Simulation summary

[DFT (PBE)] Na4K4SiGe3As8 (space group C2), -1.2% biaxial strain parallel to (001): V/N = 28.6 Å^3/atom
[PBE+D3] BiGa3Tl3Li (space group P4mm): calculated band-gap energy = 0.00 eV
[DFT (PBEsol)] GaSc2YN4 (space group P4mm): reciprocal of the direction-averaged inverse hole effective mass = 0.353 m0
[DFT (PBE)] sphalerite (zinc sulfide) (remark: doubtful: it includes the strain energy of another functional's geometry): E − E(P3m1) = -0.82 meV per atom
[DFT (PBE)] InC (space group Fm-3m): N(E) within ~0.2 eV of E_F = 0.515 states/eV per atom, mean Fermi speed = 7.820 10⁵ m/s
[PBE0] Al2CS (space group R3m), +2% uniaxial strain along [11-20]: calculated direct band gap = 3.314 eV
[PET-MAD-S 1.6 (machine-learned potential)] NbTi4N5 (space group R-3m), uniaxial [11-20] strain of -0.75%: energy difference ΔE with respect to the unstrained lattice = 0.586 meV per atom, applied uniaxial stress (σ > 0 for tension) = -2.471 GPa
[r2SCAN meta-GGA] rock-salt vanadium monohydride (space group Fm-3m): V/N = 7.6 Å^3/atom
[MACE-MPA-0 (machine-learned potential)] FeAgLiTe2 (space group C2/m) (remark: not the ground state): V/N = 26.5 Å^3/atom
[r²SCAN0] ScGe2SbSe5 (space group P3m1): calculated direct band gap = 1.685 eV
[r2SCAN meta-GGA] CoPt3GeSi3 (space group Pm), at 5 GPa: V/N = 14.1 Å^3/atom
[PET-OMat-S (machine-learned potential)] Ni5PtMn6 (space group P2/m) (remark: without LO-TO splitting): ω_max(Γ) = 263 cm-1